First-principles data

Crystal; System; Functional; Remark; Result
orthorhombic Si2N2O(100)/orthorhombic TaVO5(100) heterojunction; -; r2SCAN+rVV10 with HSE06 band edges; -; "barrier height for holes going from Si2N2O to TaVO5 0.31 eV; barrier height for electrons going from TaVO5 to Si2N2O 3.47 eV"
Bi3W on top of SiO2; -; r2SCAN; a learned potential made the glass; "EWF 4.077 eV; workfunction of the detached gate metal 4.041 eV; work of separation with slabs frozen at the interface geometry 0.087 J/m²"
orthorhombic GeF2(100) on top of trigonal MgI2(01-11); -; r2SCAN+rVV10; -; "interfacial work of separation 0.18 J/m²; shortest distance across the interface 1.98 angstrom; interface dipole -0.55 eV"
B2 ErMg(100) on top of rhombohedral LaCuO2(01-12); -; r2SCAN+rVV10; this method failed a lab check: work of separation; interfacial work of separation 1.68 J/m²
Si(111) covered by Ta5Si3, with interfacial Be; -; r2SCAN; -; interface energy 1.24 J/m²
hexagonal Cr2AlC(0001) on top of hexagonal Ba4Ta2O9(0001); -; r2SCAN+rVV10; this method failed a lab check: work of separation; interfacial work of separation 0.27 J/m²
Mo(110) on NaF(110) (rock salt structure); -; r2SCAN+rVV10; this method failed a lab check: a work of adhesion's change between two substrates; "interfacial work of separation 0.80 J/m²; metal–substrate work of adhesion Wa (not exceeding 2σ_metal) 0.80 J/m²; Young's contact angle 140 degrees"
H as an interstitial at the interface of TiN(001) on InP(001); 1.43×10¹⁴ per cm²; r2SCAN; "the contact is strongly strained; an idealized interface; this method failed its lab check on Si and Ge"; "E(solute at interface) − E(solute in bulk InP) -1.95 eV; E(solute at interface) − E(solute in bulk TiN) -2.72 eV; partitioning energy (bulk TiN minus bulk InP) 0.77 eV"
tetragonal NbAs(103) on top of rhombohedral LaAlO3(11-20); -; r2SCAN+rVV10; -; "shortest distance across the interface 2.04 angstrom; interface dipole 0.94 eV"
GaSb0.6875As0.3125/InAs heterojunction, pseudomorphic on GaSb0.6875As0.3125(001); -; HSE06 + SOC; -; "barrier height for electrons going from GaSb0.6875As0.3125 to InAs -0.675 eV; barrier height for holes going from GaSb0.6875As0.3125 to InAs 0.386 eV; computed energy gap of GaSb0.6875As0.3125 0.605 eV; computed energy gap of InAs 0.317 eV"
ZnO(0001) covered by YH2; -; r2SCAN; -; interface energy -4.86 J/m²
I4/mcm Ba3TiS5(001) on I-42d MgGeAs2(001); -; r2SCAN+rVV10; -; "interfacial work of separation 0.84 J/m²; shortest distance across the interface 2.31 angstrom; interface dipole -0.52 eV"